DFT results

* pre-reaction complex of the gas-phase protolysis RhCl₃ + CH₃C(O)OH → Rh(CH₃C(O)O)Cl₂ + HCl, singlet spin state: ωB97X-D3(BJ) q$_{Hirshfeld}$ (first reactant fragment) -0.15 e
* a-In-Ga-O (cation ratio In:Ga = 1:1), O atom (bonded to 3 In and 1 Ga; 3.91 Å from the defect) at an O vacancy holding two H (charge +2; as one H on metal and a hydroxyl; the missing O was bonded to 2 In and 2 Ga; nearest metals Ga at 2.0 Å, In at 2.3 Å, Ga at 2.3 Å, In at 3.0 Å and In at 3.3 Å): LAK on r2SCAN geometries (remark: such values missed their lab check; a learned potential made the glass) nuclear quadrupole coupling constant C_Q of ¹⁷O -2.42 MHz